DFT results

compound, space group, theory, remark, result
BiZr₈, I4/mmm, DFT-r2SCAN, -, net magnetization 0.0 μ_B/atom
Fe(OH)2, P-3m1, the RPA on the spins' coupling (on r²SCAN+U's orbitals), too small to rank the orders, E_AFM − E_FM (RPA) 0.0 meV per magnetic atom
CaNi2As2, I4/mmm, the RPA on formation and cohesion (on r²SCAN's orbitals), from grey As, formation energy E_f at the RPA level -0.651 eV/atom
Ni4Ir, I4/mmm, DFT-r2SCAN, -, B_0 233 GPa
CrV₅, Cmmm, DFT-r2SCAN, -, mass density 6.51 g/cm3; E_coh per atom 4.46 eV/atom; density of states at the Fermi energy 1.26 per eV per atom
GaTi₃N, Cmcm, DFT-r2SCAN, -, G-modulus 114 GPa; E-modulus 278 GPa
Ga₂Ag₂Te₃Se, C2, HSE06+D3, -, net magnetization 0.0 μ_B/atom
NiCuCa₂N₂, Pmmm, DFT-r2SCAN, -, mean atomic volume 15 Å^3/atom